Simulation summary

compound, space group, case, experimental value, method, electron affinity [eV]
CuTaS₃(001) slab, "Pnma, No. 62", "2 S termination above Ta, from the bulk band edges", -, HSE06 hybrid DFT, 5.0
Li₅NBr₂(011) slab, "Immm, No. 71", "LiBr termination above Li, from the bulk band edges", -, r2SCAN meta-GGA, 1.3
barium aluminum borate difluoride(0001) slab, "P6̄2c, No. 190", "F termination above Ba, from the bulk band edges", -, HSE06 hybrid DFT, -1.0
ordered ZnSn₀.₅Si₀.₅As₂(101) slab, "I4̄, No. 82", "half a plane of Zn termination above As, from the bulk band edges", -, r2SCAN meta-GGA, 4.0
C10H8O6Zn, C2/c, "(11-1) surface, ending in O (out of CO) over half a plane of H, half a plane of H, H, H, C (out of CO) and C, from the bulk band edges", -, HSE06 hybrid DFT, 3.5
ordered Ga₀.₅Al₀.₅Sb(101) slab, "I4̄2d, No. 122", "half a plane of Sb termination above Ga, Sb and Al, from the bulk band edges", -, r2SCAN+rVV10, 3.6
calcium pyrotantalate(021) slab, "C2/m, No. 12", "O termination above O, from the bulk band edges", -, r2SCAN meta-GGA, 2.8
LiSrBO₃(010) slab, "P2₁/c, No. 14", "O termination above Li, from the bulk band edges", -, r2SCAN meta-GGA, 0.6
anhydrous magnesium sulfate(110) slab, "Pnma, No. 62", "O termination above O, from the bulk band edges", -, HSE06 hybrid DFT, 1.7
MnGe₂F₆(010) slab, "P2₁/c, No. 14", "Ge termination above F, F and F, from the bulk band edges", -, r2SCAN+U, 2.1
AgIn₃P₂Se₂(114) slab, "P4̄m2, No. 115", "AgIn₃P₂Se₂ termination above AgIn₃P₂Se₂, from the bulk band edges", -, HSE06 hybrid DFT, 4.7
CsMnI3, P63/mmc, "(11-20) surface, ending in half a plane of CsMnI over 2 I, from the bulk band edges", -, HSE06 hybrid DFT, 2.0
silicon(IV) oxide(100) slab, "P2₁/c, No. 14", "O termination above Si, from the bulk band edges", SiO2 (phase not stated): electron affinity 0.9 eV, HSE06 hybrid DFT, 3.2
SrBON(001) slab, "P2₁/c, No. 14", "O termination above O and Sr₂B₂N, from the bulk band edges", -, HSE06 hybrid DFT, 1.0
CuZnV₂O₇(001) slab, "C2, No. 5", "Zn termination above O, from the bulk band edges", -, HSE06 hybrid DFT, 4.1
InAl₂N₃(310) slab, "Cmc2₁, No. 36", "InAlN₂ termination above Al, from the bulk band edges", -, HSE06 hybrid DFT, 2.9